With r2SCAN+rVV10, we obtain for trigonal Si2Te3 [P-31m] a density of states within about 0.4 eV of the Fermi level of 0.292 states/eV per atom and a highest zone-centre vibration of the computed cell of 491.8 cm⁻¹.

Calculations on trigonal WRe2O8 [P-3m1] with r2SCAN+rVV10 yield a density of states within about 0.4 eV of the Fermi level of 0.339 states/eV per atom.

Calculations on tetragonal Y6ZnHg3In2 [I4mm] with DFT (PBEsol) yield a density of states within about 0.4 eV of the Fermi level of 0.810 states/eV per atom, a shear modulus (Hill average) of 25.53 GPa, a Young's modulus (Hill average) of 68.30 GPa, a highest zone-centre vibration of the computed cell of 174.3 cm⁻¹, an energy of mixing from Y3Zn2In and Y3Hg2In in the P4/mmm structure of 5.472 meV/atom and a Poisson's ratio (Hill average) of 0.338.

With hybrid DFT (HSE06), we obtain for orthorhombic Mg2CdSc6Zn3 [Cmmm] a density of states within about 0.4 eV of the Fermi level of 0.621 states/eV per atom and an energy of mixing from MgSc2Zn and CdSc2Zn in the P4/mmm structure of -3.090 meV/atom.

With HSE03, we obtain for tetragonal RhIn2 [I4/mcm] a density of states within about 0.4 eV of the Fermi level of 0.431 states/eV per atom.

Calculations on tetragonal Ti3NbPt2 [P4/mmm] with GAM yield a density of states within about 0.4 eV of the Fermi level of 1.300 states/eV per atom.

Calculations on tetragonal Y6Mg2AlIn3 [I4mm] with DFT (PBEsol) yield a density of states within about 0.4 eV of the Fermi level of 0.691 states/eV per atom, a shear modulus (Hill average) of 31.13 GPa, a Young's modulus (Hill average) of 79.23 GPa, an elastic constant C11 of 118.5 GPa, an elastic constant C12 of 5.14 GPa and an elastic constant C13 of 49.79 GPa.

Calculations on triclinic W2NbMo [P-1] with DFT (PBEsol) yield a density of states within about 0.4 eV of the Fermi level of 0.452 states/eV per atom, a shear modulus (Hill average) of 125.3 GPa, a Young's modulus (Hill average) of 326.6 GPa, a highest zone-centre vibration of the computed cell of 271.5 cm⁻¹, an energy of mixing from WMo and WNb in the P21/m structure of -43.82 meV/atom and a Poisson's ratio (Hill average) of 0.303.

With DFT (r2SCAN), we obtain for cubic Au [Im-3m] a density of states within about 0.4 eV of the Fermi level of 0.266 states/eV per atom.

Calculations on monoclinic Ca3Mg3La4 [P2/m] with hybrid DFT (HSE06) (remark: doubtful: the cells may differ in a second way, such as a distortion that only some of them made, so their differences needn't come from the stated change) yield a density of states within about 0.4 eV of the Fermi level of 0.964 states/eV per atom.

With hybrid DFT (HSE06), we obtain for tetragonal Mn8BC3 [P422] a density of states within about 0.4 eV of the Fermi level of 0.695 states/eV per atom and a highest zone-centre vibration of the computed cell of 560.8 cm⁻¹.

With hybrid DFT (HSE06), we obtain for tetragonal Ta3NbW2Mo2 [I4mm] a density of states within about 0.4 eV of the Fermi level of 0.646 states/eV per atom, a highest zone-centre vibration of the computed cell of 251.2 cm⁻¹ and an energy of mixing from Ta2WMo and Nb2WMo in the P4/mmm structure of -0.526 meV/atom.

With HSE06+D3(BJ), we obtain for trigonal Zr3PtSe8 [P-3m1] (pressure: 3 GPa) a density of states within about 0.4 eV of the Fermi level of 0.116 states/eV per atom.

With HSEsol, we obtain for orthorhombic Nb3V2Cr [Cmmm] a density of states within about 0.4 eV of the Fermi level of 0.877 states/eV per atom and a highest zone-centre vibration of the computed cell of 288.9 cm⁻¹.

With PBEsol+SOC, we obtain for trigonal TiCr5Se6 [P-31m] (remark: doubtful) a density of states within about 0.4 eV of the Fermi level of 0.705 states/eV per atom, a largest spin moment on one atom of 3.240 μB and a largest orbital moment on one atom, in size of 0.017 μB.

With PBEsol+SOC, we obtain for monoclinic Ru2CoNi2 [C2/m] a density of states within about 0.4 eV of the Fermi level of 1.338 states/eV per atom, a largest spin moment on one atom of 1.714 μB, a largest orbital moment on one atom, in size of 0.084 μB and an energy of mixing from Ru2Co3 and Ru2Ni3 in the R-3m structure of 6.308 meV/atom.